{"compound": "Pm-3m SrTiO3(100) on Fm-3m KH(100)", "method": "r²SCAN+rVV10", "work of separation [J m⁻²]": 1.78, "minimum interfacial distance [Å]": 1.97, "interfacial dipole energy [eV]": 1.99}
{"compound": "ZnTe(001) contacted by Tb", "method": "r²SCAN with HSE06 band edges", "remark": "this method failed a lab check: a barrier's change between two contacts on one III–V crystal; this method failed a lab check: a barrier's change between two nitrides or other such compounds on Si or Ge; 4f levels left out", "Schottky barrier height for electrons [eV]": 0.87, "Schottky barrier height for holes [eV]": 1.09}
{"compound": "interface between a-Sn0.8Hf0.2O1.22N0.52 and GaN", "method": "r2SCAN", "remark": "a learned potential made the glass", "volumetric mass density of the gate dielectric [g cm⁻³]": 6.525}
{"compound": "Ca0.5Pb0.5SnO3/AgNbO3 interface (substrate: SrTiO3(001))", "method": "a dielectric-dependent hybrid + SOC", "barrier height for holes going from Ca0.5Pb0.5SnO3 to AgNbO3 [eV]": 0.066, "calculated bandgap of Ca0.5Pb0.5SnO3 [eV]": 3.514, "calculated bandgap of AgNbO3 [eV]": 2.178}
{"compound": "ZrN(110)–Sn(100) interface", "method": "r²SCAN+rVV10", "work of separation [J m⁻²]": 2.06, "adhesion energy W_ad (capped at twice the metal's surface energy) [J m⁻²]": 1.19, "Young's contact angle [deg]": 0, "film–substrate separation [Å]": 2.42}
{"compound": "PdCu3 on β-Ga2O3(-201)", "method": "r2SCAN", "energy per unit interface area [J m⁻²]": 1.69}
{"compound": "hexagonal WN(10-10)/orthorhombic Sr2Ta2O7(010)", "method": "r²SCAN+rVV10", "minimum interfacial distance [Å]": 2.06, "interfacial dipole energy [eV]": 1.56}
{"compound": "C40 NbGe2(10-10)/cubic SiGe(110)", "method": "r²SCAN+rVV10", "minimum interfacial distance [Å]": 2.41, "interfacial dipole energy [eV]": -1.21}
{"compound": "B2 TbMg(110) on cubic LaAlO3(110)", "method": "r²SCAN+rVV10 with HSE06 band edges", "remark": "this method failed a lab check: a barrier's change between two metals on one substrate; 4f levels left out", "Schottky barrier height for electrons [eV]": 0.39, "Schottky barrier height for holes [eV]": 4.48}
{"compound": "Pt-for-Mo substitution at the MoSi2/Si interface, MoSi2(110) ∥ Si(001)", "system": "1.12×10¹⁴ per cm²", "method": "r2SCAN", "remark": "another sort of site lies lower; an idealized interface; this method failed its lab check", "relative energy when substituting for Si in the bulk-like region of Si (main interface site = 0) [eV]": 1.20, "energy with respect to the main interfacial site when replacing Si in the first atomic layer of silicon [eV]": -0.88, "relative energy (Mo site in the 2nd atomic layer of MoSi2 vs. main interface site) [eV]": 0.00, "energy change on moving the impurity from the main interface site to the Mo site in the bulk of MoSi2 [eV]": 1.72}
{"compound": "crystalline Hf3TaC4 on amorphous ZrO2 with 4.5 O/nm² between them", "method": "r2SCAN", "remark": "a learned potential made the glass", "separated-electrode WF [eV]": 4.862}
{"compound": "1L HfS2 contacted by Rh(111)", "method": "r²SCAN+rVV10 with HSE06 band edges", "remark": "the sheet didn't stay whole; this method failed a lab check: a barrier's change between two contacts, against spectra", "Schottky barrier height for electrons [eV]": 0.859, "Schottky barrier height for holes [eV]": 1.194}